4H-SiC, P_Si-V_Si complex, most stable geometry for each charge state
functional: DD-r²SCAN
remark: the spin is unsure; not checked against measurements
algebraically smallest eigenvalue of P_ij, the elastic dipole tensor, in the 0 charge state (positive if the crystal expands): -1.6 eV
intermediate eigenvalue of the elastic dipole tensor in charge state 0 (positive for lattice expansion): -0.2 eV
largest principal value of the elastic dipole tensor in charge state 0 (positive for lattice expansion): 1.1 eV

corundum (Al2O3), vanadium-on-Al substitution, most stable geometry for each charge state
functional: DD-r²SCAN
remark: the supercell may bias an open shell's anisotropy; not checked against measurements
minimum eigenvalue of the elastic dipole tensor P(q = -1), electron chemical potential at the VBM (positive for a defect that expands the host): 6.3 eV
intermediate principal value of the force dipole tensor (elastic dipole, positive for dilation of the crystal) in the -1 charge state, E_F at the valence band top: 16.4 eV
maximum principal elastic dipole, charge -1, E_F − E_VBM = 0 (positive for expansion): 16.4 eV

hafnium oxide (HfO2) (No. 29), Mg_Hf-Y_Hf complex, most stable geometry for each charge state
functional: HSE
remark: the pair may not be bound; not checked against measurements
minimum eigenvalue of the elastic dipole tensor P(q = -3), electron chemical potential at the VBM (positive for a defect that expands the host): 8.1 eV
intermediate principal value of the force dipole tensor (elastic dipole, positive for dilation of the crystal) in the -3 charge state, E_F at the valence band top: 17.3 eV
maximum principal elastic dipole, charge -3, E_F − E_VBM = 0 (positive for expansion): 19.8 eV